First-principles data

As2 Fe2 La1 (I4/mmm) / r²SCAN / net spin moment: 0.00 μ_B/atom
Pd2 Pt3 W1 (Cmmm) / r²SCAN / plasma energy ħω_p: 4.06 eV / root mean square (RMS) electron velocity on the Fermi surface: 4.13 ×10⁵ m/s / electrical resistivity times electron MFP: 13.6 ×10⁻¹⁶ Ω m² / smallest principal plasma frequency: 3.57 eV / maximum plasma energy ħω_p: 4.34 eV / ρλ along the most favorable axis: 12.3 ×10⁻¹⁶ Ω m²
Fe3 Mn1 Ti2 (P63/mmc) / r²SCAN / reflectance at 450 nm: 54 % / reflectance at 550 nm: 60 % / reflectance at 633 nm: 62 % / reflectance at 650 nm: 62 %
Fe1 O4 Sn1 Zn1 (P4122) / r2SCAN+U shifted to the HSE06 gap / theoretical absorption onset energy minus bandgap: 1.56 eV / lowest photon energy with direct absorption coefficient α_dir ≥ 10 μm⁻¹: 4.64 eV / absorption coefficient at 589 nm from direct transitions: 0.10 per μm / maximum theoretical PV efficiency for a 0.5-micrometer-thick absorber (direct absorption only): 4.4 %